Computed values

r²SCAN+rVV10 predicts that halite-structure MgO with 1 Al on the Mg sublattice and 1 N on the O sublattice, 16 formula units per cell (lowest arrangement found, stress-free, space group I4mm) (remark: not checked against measurements) has a N character of the VBM of 0.58, an O character of the VBM of 0.33, a Mg character of the VBM of 0.09, an O weight at the conduction band minimum (CBM) of 0.48, a Mg weight at the conduction band minimum (CBM) of 0.43 and an Al weight at the conduction band minimum (CBM) of 0.06.